{"compound": "Zn3Pb3Te4Se2", "space_group": "P1", "method": "r2SCAN+rVV10", "hole mass (harmonic mean over directions) [m_e]": 0.393, "shear modulus (Hill average) [GPa]": 11.87, "Young's modulus (Hill average) [GPa]": 30.51, "highest zone-centre vibration of the computed cell [cm⁻¹]": 250.2, "energy of mixing from PbZnSe2 and PbZnTe2 in the R3m structure [meV/atom]": 5.247, "Poisson's ratio (Hill average)": 0.285}
{"compound": "SnPdSeS2", "space_group": "C2/m", "method": "r2SCAN+rVV10", "hole mass (harmonic mean over directions) [m_e]": 1.036, "highest zone-centre vibration of the computed cell [cm⁻¹]": 372.7, "energy of mixing from PdSnSe3 and PdSnS3 in the C2/m structure [meV/atom]": -3.389}
{"compound": "Cd3AsClI2", "space_group": "Pm", "method": "EV93", "hole mass (harmonic mean over directions) [m_e]": 0.337}
{"compound": "Mg3SSeTe", "space_group": "Imm2", "method": "r2SCAN", "remark": "doubtful", "hole mass (harmonic mean over directions) [m_e]": 0.729}
{"compound": "Ca4O3F2", "space_group": "C2/m", "method": "PBEsol", "remark": "doubtful", "hole mass (harmonic mean over directions) [m_e]": 1.593}
{"compound": "ZnBeHgTe3", "space_group": "P3m1", "method": "TASK", "hole mass (harmonic mean over directions) [m_e]": 0.295}
{"compound": "AgYSe2", "space_group": "P-3m1", "method": "PBEsol", "hole mass (harmonic mean over directions) [m_e]": 0.281, "shear modulus (Hill average) [GPa]": 22.18, "Young's modulus (Hill average) [GPa]": 60.00, "elastic constant C11 [GPa]": 106.4, "elastic constant C12 [GPa]": 48.12}
{"compound": "Al4P3N", "space_group": "R3m", "method": "r2SCAN-L", "hole mass (harmonic mean over directions) [m_e]": 0.422}
{"compound": "Cu8SeO3", "space_group": "F-43m", "method": "r2SCAN+D4", "hole mass (harmonic mean over directions) [m_e]": 0.478, "highest zone-centre vibration of the computed cell [cm⁻¹]": 728.1}
{"compound": "ZnMg5S2Se2Te2", "space_group": "P1", "method": "r2SCAN", "hole mass (harmonic mean over directions) [m_e]": 0.689, "highest zone-centre vibration of the computed cell [cm⁻¹]": 336.7, "energy of mixing from Zn3SSeTe and Mg3SSeTe in the Cm structure [meV/atom]": 15.74}
{"compound": "CsCa4As3", "space_group": "P4/mmm", "method": "PBEsol", "hole mass (harmonic mean over directions) [m_e]": 0.386, "elastic constant C11 [GPa]": 52.15, "elastic constant C12 [GPa]": 13.08, "elastic constant C13 [GPa]": 4.09, "elastic constant C33 [GPa]": 22.27}
{"compound": "Ge2Bi2S2Te3", "space_group": "R3m", "method": "rev-vdW-DF2", "hole mass (harmonic mean over directions) [m_e]": 0.881}
{"compound": "VScO4", "space_group": "Cmcm", "method": "vdW-DF3-opt1", "remark": "doubtful", "hole mass (harmonic mean over directions) [m_e]": 1.945}
{"compound": "Ba2SiS4", "space_group": "P21/m", "method": "TASK", "remark": "doubtful", "hole mass (harmonic mean over directions) [m_e]": 0.812}
{"compound": "ordered ZnS0.5Te0.5", "space_group": "P3m1", "method": "PBEsol", "remark": "doubtful: the gap is so narrow that the bands may be inverted", "hole mass (harmonic mean over directions) [m_e]": 0.217}
{"compound": "BiPS2I2", "space_group": "Pm", "method": "r2SCAN", "remark": "doubtful", "hole mass (harmonic mean over directions) [m_e]": 0.824}